First-principles data

r2SCAN+rVV10 with HSE06 band edges run on beta-ZrNBr, substitutional O impurity at the Br site (O_Br) finished: E(+1/0) - E_VBM = 0.08 eV
DFT (r2SCAN) run on Ta2OsB2 in P4/mnc, No. 128 finished: Ta quadrupolar asymmetry parameter ηQ = 0.56, electric field gradient Vzz at Os = -6.91 ×10²¹ V/m², Os quadrupolar asymmetry parameter ηQ = 0.00